V2NiRh5 (I4/mmm) / r2SCAN meta-GGA / K0: 266 GPa